Computed values

AlN (000$\bar{1}$) face covered with adsorbed hydrogen, reaction Ga(C2H5)3(g) + H* → Ga(C2H5)2* + C2H6(g) (exchange with a surface group; the molecule's C atom bonds to the surface group's H atom, and the rest of the molecule stays on the surface) at a surface N atom, 3/4 ML H, 1.00 nm² supercell / transition-state theory on ωB97M-V//r²SCAN+rVV10 (remark: not checked against measurements) / log k (base 10, s⁻¹) referenced to the adsorbed state, T = 1100 °C: 8.3 / log k (base 10, s⁻¹) referenced to the adsorbed state, T = 1350 °C: 9.1 / log k (base 10, s⁻¹) referenced to the adsorbed state, T = 1600 °C: 9.7
F interstitial in amorphous Ga-Zn-O (Ga:Zn = 1:1), site occupied as fluoride at defect charge -1, F sitting 1.96 and 2.22 Å from two Zn cations and 1.98 Å from one Ga, electron chemical potential at the CBM, ½F$_{2}$ reference state / HSE06 (relaxed in HSE06) (remark: a learned potential made the glass; not checked against measurements; one site in one model) / defect formation energy, q = -1: -3.19 eV
BN (F-43m), vacancy of N, charge +2, spin 1/2, about Td symmetry / r²SCAN on HSE06 geometries / combined contribution of all boron atoms to the net spin magnetisation: 0.81 electrons / combined contribution of all nitrogen atoms to the net spin magnetisation: 0.19 electrons
GaAs (F$\bar{4}$3m, No. 216), pulled along [111] under a steady isostatic pressure of 4 GPa, otherwise free to deform, stress and strain zeroed after pressurization / DFT-r2SCAN / tensile stress (true) at 1% extension: 1.56 GPa / tensile stress (true) at 2.5% extension: 3.85 GPa / tensile stress (true) at 5% extension: 7.44 GPa / tensile stress (true) at 7.5% extension: 10.6 GPa / tensile stress (true) at 10% extension: 13.5 GPa / tensile stress (true) at 12.5% extension: 15.7 GPa